Calculated properties

Formula  Space group  Method  Result
CsTlGeBr2Cl2  I4mm  r2SCAN with spin–orbit coupling  VB spin splitting 0.00 meV; spin splitting of the conduction band 0.00 meV; coefficient α of the linear-in-k spin splitting in the conduction band 0.22 eV Å
monoclinic cesium pentatitanate  C2/m, #12  r2SCAN  formation energy relative to the convex hull 0.0 meV per atom; cohesive energy (E_coh) 6.25 eV atom⁻¹; density ρ 4.00 g/cm^3
monoclinic Pb2HgO2Cl2  C2/m, #12  r2SCAN+rVV10  oxygen 2p occupation number per atom 5.0; mean energy of the filled oxygen 2p states measured from the valence band edge -2.93 eV; chlorine 3p occupation number per atom 5.6; mean energy of the filled chlorine 3p states measured from the valence band edge -2.15 eV
Mg5In2Sn  Immm  r2SCAN  formation energy per atom -0.12 eV atom⁻¹